DFT results

Calculations on aluminum-site germanium neighboring aluminum-site lithium in wurtzite aluminum nitride (charge 0, spin 1/2, about Cs symmetry, nucleus: Al with 4 N at 1.89 to 1.90 Å, 2.82 Å from the atom with the most spin) with r2SCAN on HSE06 geometries (remark: the isotropic part lacks core polarization) yield an isotropic ²⁷Al hyperfine coupling a of 6.51 MHz and an axial ²⁷Al hyperfine coupling b (A∥ = a + 2b) of 0.36 MHz.